Calculated properties

Calculations on a 2D form of Ti2Te2P with PBEsol yield a vacuum work function of 4.97 eV.
Calculations on a 2D form of VCl3 (+4.5% in-plane biaxial strain) with PBE yield a vacuum work function of 5.76 eV.